{"formula": "Ni3Zn3Pb2", "sg": "Pmm2", "xc": "MACE-MPA-0 (machine-learned potential)", "remark": "without LO-TO splitting", "top zone-centre optical mode [1/cm]": 206}
{"formula": "Ge₂Ga₂Se₅", "sg": "P-3m1", "xc": "LDA", "electronic density of states near the Fermi level (within about 0.2 eV) [states/eV per atom]": 0.214, "elastic modulus C11 [GPa]": 81.53, "elastic modulus C12 [GPa]": 65.60, "elastic modulus C13 [GPa]": 26.71, "elastic modulus C33 [GPa]": 54.89, "elastic modulus C44 [GPa]": 3.93}
{"formula": "Mg3Zn2O5", "sg": "R-3m", "xc": "PBEsol", "remark": "without LO-TO splitting", "top zone-centre optical mode [1/cm]": 643}
{"formula": "rock-salt ZnO", "sg": "Fm-3m", "case": "-0.5% biaxial strain in the (001) plane", "xc": "PBE", "calculated Eg^dir [eV]": 2.107, "lab value": "unstrained ZnO (wurtzite, P63mc): band gap 3.2 eV"}
{"formula": "Cd4Hg2SSe5", "sg": "P3m1", "case": "+1.6% biaxial strain in the (11-20) plane", "xc": "PBE+D3(BJ)", "volume [Å³ per atom]": 28.7}
{"formula": "RbAlPBr", "sg": "Cc", "case": "ε_biax = +1.5% in the (100) plane, all other strains zero", "xc": "r2SCAN", "electron effective mass m* [m_e]": 0.31}
{"formula": "Sr₃GeS", "sg": "P3m1", "case": "+3% (0001) biaxial strain", "xc": "PBEsol", "lattice parameter a [Å]": 4.996, "length of lattice vector c [Å]": 8.468, "density [g/cm^3]": 3.335, "average nearest-neighbor distance [Å]": 3.058, "d_min(S–first shell) [Å]": 2.992, "longest S bond length in the first coordination shell [Å]": 3.006}
{"formula": "MoTeO₆", "sg": "Pmn2₁", "xc": "rev-vdW-DF2", "formation energy per atom [eV per atom]": -1.36}
{"formula": "ordered PbGe₀.₅Si₂.₅", "sg": "Cm", "xc": "PET-OMat-S (machine-learned potential)", "formation energy per atom [eV per atom]": 0.29}
{"formula": "ordered Mg₀.₁₂₅Zn₀.₈₇₅O", "sg": "P3m1", "xc": "PBEsol", "hole effective mass (harmonic mean over directions) [m_e]": 0.564}
{"formula": "ZnCdCo₄O₈", "sg": "F-43m", "xc": "CHGNet 0.3.0 (machine-learned potential)", "incompressibility [GPa]": 121}
{"formula": "γ-molybdenum monocarbide", "case": "at the lattice parameters of MoN", "xc": "AM05", "electronic density of states near the Fermi level (within about 0.2 eV) [states/eV per atom]": 0.206, "mean Fermi speed [10⁵ m/s]": 5.651}